Computed values

Crystal & System & Theory & Remark & Result \\
\hline
thermal ALD of CoSi on Co/Si-terminated CoSi(100) from Co(CO)3(NO), then SiHCl3, then H2 & doses: 10 Pa for 2 s then 100 Pa for 10 s then 100 Pa for 10 s, with 5 s purges & a mean-field microkinetic model on RPBE//rev-vdW-DF2 (worse than guessing on published processes) & this model missed its lab check; growth from the precursor alone may be false; the model has no sink for the precursor's carbon, so any that stays limits growth; saturation is unsure, as dense layers rebuild the surface; self-limited growth & net Co growth per cycle (300 °C) 1.8 atoms/nm²; net Si growth per cycle (300 °C) 1.4 atoms/nm² \\
thermal atomic layer deposition of CoSi2 from Co(CO)3(NO) followed by SiH3Cl on the Si-terminated CoSi2(111) surface & doses: 10 Pa for 2 s then 100 Pa for 10 s, with 5 s purges & a mean-field microkinetic model on rev-vdW-DF2 (worse than guessing on published processes) & this model missed its lab check; the model has no sink for the precursor's carbon, so any that stays limits growth; saturation is unsure, as dense layers rebuild the surface; no growth of CoSi2, with solid Si3N4 favoured; that may be false, as this functional puts deposition too far uphill & net Co growth per cycle (200 °C) 0.00 atoms/nm²; net Si growth per cycle (200 °C) 0.00 atoms/nm² \\